At the DFT-HSE06 level, ZnAlPSe (R3m) (+1.6% biaxial strain in the (0001) plane) shows a computed energy gap of 2.90 eV.
According to RS-DDH, Ga2Al5As5P2 (R3m) has a computed energy gap of 2.07 eV.
At the DD-r²SCANH+SOC level, YGe2TaO8 (I-4m2) (on the lattice of ScGe2TaO8) shows a computed energy gap of 6.43 eV.
According to PBE0+SOC, LuSF (P4/nmm) has a computed energy gap of 2.94 eV.
According to DFT-PBEsol, Cd2SnZn2Te5 (Imm2) has a computed energy gap of 0.82 eV.
Experiment gives Ti3N4 (phase not stated) an optical gap of 0.93 eV. According to DFT (LDA), Ti3N4 (C2/m) has a computed energy gap of 0.19 eV.
According to DFT-HSE06, VNi6Bi (P4/mmm) (-1% biaxial strain in the (001) plane) has a computed energy gap of 0.00 eV.
At the rev-vdW-DF2 level, W4V2CN5 (P3m1) shows a computed energy gap of 0.00 eV.
According to DFT-r2SCAN, Mg5ZnO6 (P-3m1) (+1.5% biaxial strain in the (0001) plane) has a computed energy gap of 4.16 eV.
At the DFT-r2SCAN level, SbTe2 (C2/m) shows a computed energy gap of 0.00 eV.
At the DFT-HSE06 level, La3Te2S (P-3m1) (at 6 GPa) shows a computed energy gap of 0.00 eV.
At the DFT-HSE06 level, LaCuSi (P63/mmc) (on the lattice of LaZnSi) shows a computed energy gap of 0.00 eV.
According to HSEsol+SOC, Ti3InC (Cmmm) (on the lattice of Ti3InN) has a computed energy gap of 0.00 eV.
At the EV93 level, Sc2SiGeO7 (Cm) shows a computed energy gap of 4.66 eV.
According to GW (G0W0@r²SCAN), CsBe4As3 (P4/mmm) has a computed energy gap of 1.33 eV.
According to TASK, Pb3As4 (P-43m) (remark: doubtful: the gap is so narrow that the bands may be crossed or inverted) has a computed energy gap of 0.12 eV.
According to DFT-HSE06, K3TeO4Cl (P-43m) has a computed energy gap of 5.07 eV.
At the DFT-HSE06 level, HfNbSi2CGe3 (Cm) shows a computed energy gap of 0.00 eV.
At the DFT-HSE06 level, W3ZrTi2N6 (P4/mmm) shows a computed energy gap of 0.00 eV.
At the DFT-PBEsol level, RbBa2TaO5 (Immm) shows a computed energy gap of 3.37 eV.
According to LDA (VWN), KNaS (P4/nmm) has a computed energy gap of 2.12 eV.
According to OFR2, Bi2Sb2S3Te3 (R-3m) (+6.75% shear strain between [1-100] and [0001]) has a computed energy gap of 0.00 eV.
According to DFT-PBEsol, CoAu5 (Cmmm) (remark: not the ground state) has a computed energy gap of 0.00 eV.
According to BLYP, Ca2In3GaTe8 (Pm) (+3.6% biaxial strain in the (010) plane, other dimensions held) has a computed energy gap of 0.85 eV.
Experiment gives HfNb (phase not stated) a band gap of 0 eV (a metal, no gap). At the PBEsol+DMFT level, HfNb (Cmmm) shows a computed energy gap of 0.00 eV.
According to r²SCAN-L, Y3Ru2Au (P4/mmm) (+1.5% uniaxial strain along [100]) has a computed energy gap of 0.00 eV.
At the DFT-HSE06 level, ordered Sn0.25Si0.375Ge0.375 (Cm) shows a computed energy gap of 0.69 eV.
At the DFT-r2SCAN level, ordered Mg0.25Cd0.75As2 (C222) shows a computed energy gap of 0.89 eV.
At the MS0 level, SnSi2O6 (Ima2) shows a computed energy gap of 3.83 eV.
According to HISS, Ag4OBrI (I4mm) (on the lattice of Na4OBrI) has a computed energy gap of 1.51 eV.
According to HSE12s, In3Ga2AlP6 (P3m1) has a computed energy gap of 1.42 eV.
According to DFT-HSE06, TiCu2Ga (P63/mmc) has a computed energy gap of 0.00 eV.